Calculated properties

With ωB97M-V/SMD//B3LYP-D4, we obtain for the aqueous oxidation of the Si-Si bond of SiF-Si under the dimer of a nine-atom cage cut from Si(100) and capped with H (a cluster model of silicon) by HO2⁻ (microsolvated by 3 additional H2O, c(etchant) = 1 mol/L, oxidation in multiple steps) (remark: this method missed its lab check) a gas-phase electronic energy component of the Gibbs free energy of activation at 25 °C of -111.1 kJ mol⁻¹, a continuum solvation contribution to ΔG‡ at 25 °C of 78.0 kJ mol⁻¹, a zero-point energy contribution to the Gibbs free energy of activation at 25 °C of 3.6 kJ mol⁻¹, a thermal enthalpy contribution to the Gibbs free energy of activation at 25 °C of 3.9 kJ mol⁻¹ and a −TΔS‡ at 25 °C of 46.7 kJ mol⁻¹.